Crystal	Symmetry	Case	Theory	Result
hexagonal GST-147	-	-2.4% equibiaxial strain in (0001)	r2SCAN+rVV10	mean atomic volume 31.1 Å³ per atom
FeCoB2	P21/m	+1.5% uniaxial strain along [010]	GGA-PBE	length of lattice vector a 3.944 Å; unit-cell parameter b 3.054 Å; lattice parameter c 5.236 Å; crystallographic density D_x 7.184 g/cm^3; ⟨d_NN⟩ 1.962 Å; minimum first-shell distance around B 1.826 Å